TiNbO$_{4}$ (I$\bar{4}$m2), +2% uniaxial strain along [001], other dimensions held | r²SCAN | magnetic moment: 0.12 μB per atom
η-Mn$_{3}$N$_{2}$ | PBEsol | magnetic moment: 0.00 μB per atom
Li$_{2}$CrInO$_{4}$ (C2/m) | PBEsol+U | magnetic moment: 0.00 μB per atom
FeCoNi$_{2}$ (P4/mmm), -2% biaxial strain in the (001) plane | HISS (remark: doubtful: it relaxed to a cell whose proportions differ from the given one's by over 8%) | magnetic moment: 1.61 μB per atom
Co$_{3}$Ni (Pm$\bar{3}$m), at 6 GPa | revTPSS | magnetic moment: 1.40 μB per atom
Sr$_{2}$RuTlO$_{6}$ (Fm$\bar{3}$m) | HSE06 (remark: not the ground state) | magnetic moment: 0.30 μB per atom
Ca$_{2}$Co$_{3}$Au (R$\bar{3}$m), +2% biaxial strain in the (10-10) plane, other dimensions held | PBEsol | magnetic moment: 0.62 μB per atom
Sr2IrRuFe2Ge4 (C222) | LDA+SOC | magnetic moment: 0.16 μB per atom
LaBiRuAlO$_{6}$ (R3) | PBEsol+SOC | magnetic moment: 0.10 μB per atom
AlCoRhNi (Pmmm) | N12 | magnetic moment: 0.39 μB per atom
MnSe$_{2}$ (P6$_{3}$/mmc), on the lattice of VSe2 | HSE06 | magnetic moment: 1.00 μB per atom [experimental value: MnSe2 (P-3m1): saturation moment per atom = 1.3 μB (monolayer, film, approximate, MBE-grown on GaSe-seeded GaAs)]
PrAgO (P4/nmm) | HSE06 | magnetic moment: 0.66 μB per atom